Calculated properties

We ran r²SCAN+rVV10 on a free-standing (01-11) film of 6 cation layers cut from hexagonal (P-3m1) La2O3 (3.9 × 3.9 × 6.1 Å cell setting, 2×1 lateral supercell, uptake of 5 HF per 55 Å² of each surface) (remark: not checked against measurements) and found that its mean bond length of F bound to 5 cations (inside the film) is 2.69 Å and its mean Bader charge of F bound to 5 cations (inside the film) is -0.84 e.